First-principles data

A (0001) slab of ZnTiZrN (#186) (slab: large) was studied in RPBE, where its adsorption energy of H by RPBE equals -1.25 eV, its adsorption energy of OH by RPBE equals -2.216 eV and its adsorption energy of H less that of OH by RPBE equals 0.97 eV.
Within r²SCAN, TaGe (P213) is found to have a mean energy of a set of vacancies of 2.71 eV.
CrB-type GaNd was studied in r2SCAN+rVV10 (remark: 4f moments left out; the magnetic order is undecided), where its magnetic moment equals 0.14 μB per atom.
A (2 1 1) slab of GaBa3O (#221) was studied in r²SCAN, where its surface energy equals 0.45 J/m².
K3B5PO11(OH)2 (P2/c) was studied in r²SCAN (remark: the magnetic order is undecided), where its largest atomic moment equals 0.24 μB, its magnetisation equals 0.04 T, its size of the spin polarisation at Fermi level equals 100 % and its lead of parallel spins over the best other order equals 0.0 meV per magnetic atom.
Ni3Mo2O11Se (#2) was studied in r2SCAN+U, where its formation energy equals -1.55 eV per atom.
Ni5Co2 (#15) was studied in r²SCAN, where its largest atomic moment equals 2.03 μB, its magnetisation equals 1.17 T, its size of the spin polarisation at Fermi level equals 74 % and its lead of parallel spins over the best other order equals 51 meV per magnetic atom.
Rh12Na2Si7 (#174) was studied in r²SCAN, where its root-mean-square Fermi velocity equals 1.86 10⁵ m/s, its plasma frequency along a equals 1.74 eV, its plasma frequency along b equals 1.74 eV and its plasma frequency along c equals 1.70 eV.
Within r²SCAN, NbSr3O6 (#14) (remark: the magnetic order is undecided) is found to have a magnetic moment of 0.10 μB per atom.
Within r²SCAN, InYS3 (#62) is found to have a formation energy of -1.50 eV per atom.
A (0 1 0) slab of In2Cs8O7 (#14) was studied in r²SCAN, where its ionization energy equals 2.52 eV.
A (1 2 1) slab of MoHf5Si4 (#83) was studied in the study of adsorption in BEEF-vdW (on RPBE's structures), where its spread of the adsorption energy of H over BEEF-vdW's ensemble equals 0.06 eV.
The (111) surface of CeFe4Al8 (I4/mmm) was studied in r²SCAN, where its surface energy equals 1.73 J/m².
A (3 2 1) slab of Al4Ta2Zr (#139) was studied in r²SCAN, where its work function equals 4.11 eV.
Nb2LaO6 (#2) was studied in r²SCAN, where its magnetic moment equals 0.00 μB per atom.
Within the study of a molecule's splitting in DFT (r2SCAN, on a path from the gas that only a learned potential relaxed), the (100) surface of Zr5Ge2Bi2 (Cmce) (remark: on (100)) is found to have a barrier to splitting gaseous H2 in r2SCAN of 0 eV.
Within r²SCAN, interstitial H in Ta3Si (#86) is found to have a binding energy of one added H atom of 0.41 eV, a volume that one added H atom takes up of 2.2 Å³ and a change of the cell's net moment with one H atom added of 0.00 μB.
Cu23SnO24 (P-1) was studied in r2SCAN+U, where its formation energy equals -0.82 eV per atom.
Within r²SCAN, RuTa2 (#139) is found to have a formation energy of -0.34 eV per atom.
Sc3S4 (#176) was studied in r²SCAN (remark: the magnetic order is undecided), where its largest atomic moment equals 0.06 μB, its magnetisation equals 0.02 T, its size of the spin polarisation at Fermi level equals 49 % and its lead of parallel spins over the best other order equals 1 meV per magnetic atom.
Within RPA, on RPBE's structures, the (0001) surface of TaRu7 (P-6m2) is found to have an adsorption energy of CO in the RPA of -1.67 eV.
scheelite zirconium germanate was studied in HSE, where its calculated band gap equals 5.75 eV.
Within r2SCAN0, NaCa7O16 (#1) (remark: the magnetic order is undecided) is found to have a largest atomic moment of 0.31 μB, a magnetisation of 0.04 T and a lead of parallel spins over the best other order of 0.0 meV per magnetic atom.
Within r²SCAN, a (3 1 1) slab of WYSrNaO6 (#216) (remark: perhaps lowered by a distortion) is found to have a surface energy of 1.23 J/m².